We ran r2SCAN on Ba2Pd6BiP in Pmmn and found that its Bi 6p PDOS per atom integrated over occupied states is 3.8, its mean energy of the filled bismuth 6p states measured from the Fermi level is -2.82 eV, its P 3p PDOS per atom integrated over occupied states is 3.7 and its mean energy of the filled phosphorus 3p states measured from the Fermi level is -4.63 eV. We ran r2SCAN on Mg4ZnIn4 in I4/mmm and found that its ε2 at 0.5 eV excluding the intraband (Drude) term is 163, its ε2 at 0.75 eV excluding the intraband (Drude) term is 112, its ε2 at 1 eV excluding the intraband (Drude) term is 60, its ε2 at 1.25 eV excluding the intraband (Drude) term is 45, its ε2 at 1.5 eV excluding the intraband (Drude) term is 34 and its ε2 at 2 eV excluding the intraband (Drude) term is 19. When PtFe4Cr in F-43m is calculated with r2SCAN, the reflectivity for light of wavelength 450 nm is 57 %, the reflectivity for light of wavelength 550 nm is 54 %, the reflectivity for light of wavelength 633 nm is 57 % and the reflectivity for light of wavelength 650 nm is 58 %. We ran r2SCAN+U on NiBiPoO6 in P-31c and found that its volume is 12.9 Å³ per atom. When CrMn2Ir in P4/mmm is calculated with r2SCAN, the DOS(EF) (with SOC) is 0.33 per eV per atom and the cohesive energy per atom with spin-orbit coupling (SOC) is 4.42 eV atom⁻¹. We ran r2SCAN on Pt5CaGe2 in Immm and found that its bulk modulus is 167 GPa. When Ta7Nb2 in P-3m1 is calculated with r2SCAN, the mean Bader charge on tantalum atoms is -0.05 e and the mean Bader charge on niobium atoms is 0.18 e. We ran r2SCAN on Co3Fe5 in Cmmm and found that its density of states at the Fermi level is 0.27 per eV per atom. We ran r2SCAN+rVV10 on C15H15CuN2O6P in P-1 and found that its E_form is -0.43 eV atom⁻¹. We ran r2SCAN on Yb2CuGe6 in Amm2 and found that its reflectivity for light of wavelength 450 nm is 58 %, its reflectivity for light of wavelength 550 nm is 60 %, its reflectivity for light of wavelength 633 nm is 65 % and its reflectivity for light of wavelength 650 nm is 65 %. We ran r2SCAN+rVV10 on YCa5Se6 in C2/m and found that its bare intraband plasma frequency ħω_p is 2.85 eV, its lowest plasmon excitation energy is 1.23 eV, its width of the transparent window on the high-energy side of the plasmon is 2.36 eV, its solar energy absorption of an opaque layer is 73 %, its daylight transmittance of a 10 nm film is 94 % and its width of the hyperbolic frequency range is 0.00 eV. We ran r2SCAN shifted to the HSE06 gap on ZnTeO3 in Pbca and found that its refractive index at 589 nm for light polarized along a is 2.07, its nb(589 nm) is 2.10 and its index of refraction for c-polarized light (589 nm) is 1.95. We ran r2SCAN on Na(O2)2 in P4/mbm and found that its ΔE to next VB (same spin) is 0.00 eV. We ran r2SCAN on Al4RuSc in Pmma and found that its reflectivity for light of wavelength 450 nm is 49 %, its reflectivity for light of wavelength 550 nm is 53 %, its reflectivity for light of wavelength 633 nm is 58 % and its reflectivity for light of wavelength 650 nm is 58 %. When OsSe2Cl12 in Fdd2 is calculated with HSE06, the theoretical energy gap is 1.43 eV. We ran r2SCAN on PdRh2CaB in P4/mmm and found that its perceptual lightness L* is 80, its a* coordinate in CIELAB color space is 1, its b* is -3 and its chroma (C*ab) is 3. We ran r2SCAN on IrCoFe4Si2 in P-4m2 and found that its E_form is -0.34 eV atom⁻¹. When Ba5P in C2/m is calculated with r2SCAN, the principal component of the electric field gradient at the phosphorus site is -2.12 ×10²¹ V/m² and the electric field gradient asymmetry η at the phosphorus nucleus is 0.88. When AlRu2Sc in Imm2 is calculated with r2SCAN, the E_form is -0.56 eV atom⁻¹. We ran r2SCAN on Ga3RhBa2 in P63/mmc and found that its nearest-neighbour spacing d(Ga–Ga) is 2.61 Å, its first-neighbor distance r(Rh–Ga) is 2.66 Å and its first-neighbor distance r(Ba–Ga) is 3.31 Å. When WOsLiO6 in P42nm is calculated with r2SCAN, the valence-band hole effective mass within the ab plane is 2.7 m0 and the c-axis hole effective mass is 4.0 m0. We ran r2SCAN on MoMn2PtN in P4/mmm and found that its theoretical electronic band gap Eg with SOC included is 0.00 eV. We ran r2SCAN on Zn3Cu2Ta in P4/mmm and found that its DOS(EF) (with SOC) is 0.33 per eV per atom and its cohesive energy per atom with spin-orbit coupling (SOC) is 3.37 eV atom⁻¹. We ran r2SCAN on Sn2Rh3Ba in P6/mmm and found that its bulk modulus is 114 GPa. We ran r2SCAN+rVV10 on Cu2YKSb2 in P-3m1 and found that its principal component of the electric field gradient at the potassium site is -0.98 ×10²¹ V/m², its electric field gradient asymmetry η at the potassium nucleus is 0.00, its modulus of the potassium nuclear quadrupole coupling e²Qq/h is 1.43 MHz, its highest K NQR frequency is 0.716 MHz, its principal component of the electric field gradient at the yttrium site is 0.26 ×10²¹ V/m² and its electric field gradient asymmetry η at the yttrium nucleus is 0.00. When La3CF5 in C2/c is calculated with r2SCAN, the elastic tensor component C11 is 142 GPa, the elastic tensor component C12 is 56.2 GPa, the elastic tensor component C13 is 56.8 GPa, the elastic tensor component C22 is 135 GPa, the elastic tensor component C23 is 67.6 GPa and the elastic tensor component C33 is 138 GPa. We ran r2SCAN on Ni2NbTaB2 in Amm2 and found that its shear modulus of elasticity is 157 GPa, its elastic modulus (E) is 393 GPa, its negative ratio of transverse to axial strain is 0.25, its density is 10.4 g/cc, its K is 264 GPa and its universal anisotropy index A^U is 0.37. We ran r2SCAN on InRh5Sc2 in Pbam and found that its modulus of the indium nuclear quadrupole coupling e²Qq/h is 81.4 MHz and its highest In NQR frequency is 13.5 MHz. When Pd2AgS in P21/c is calculated with r2SCAN, the principal component of the electric field gradient at the silver site is -2.06 ×10²¹ V/m², the electric field gradient asymmetry η at the silver nucleus is 0.39, the principal component of the electric field gradient at the sulfur site is 4.70 ×10²¹ V/m², the electric field gradient asymmetry η at the sulfur nucleus is 0.50, the modulus of the sulfur nuclear quadrupole coupling e²Qq/h is 7.89 MHz and the highest S NQR frequency is 4.11 MHz. We ran r2SCAN+U on Sn2Fe3Li5O10 in P-1 and found that its O 2p PDOS per atom integrated over occupied states is 5.2 and its O 2p-band center vs. VBM (occupied states) is -3.91 eV. We ran r2SCAN on K2CdN12 in C2/m and found that its principal component of the electric field gradient at the potassium site is 0.69 ×10²¹ V/m², its electric field gradient asymmetry η at the potassium nucleus is 0.13, its modulus of the potassium nuclear quadrupole coupling e²Qq/h is 1.01 MHz, its highest K NQR frequency is 0.506 MHz, its principal component of the electric field gradient at the cadmium site is 6.77 ×10²¹ V/m² and its electric field gradient asymmetry η at the cadmium nucleus is 0.19. We ran r2SCAN on In6PtRh5 in Cmmm and found that its elastic tensor component C11 is 249 GPa, its elastic tensor component C12 is 114 GPa, its elastic tensor component C13 is 149 GPa, its elastic tensor component C22 is 248 GPa, its elastic tensor component C23 is 149 GPa and its elastic tensor component C33 is 207 GPa.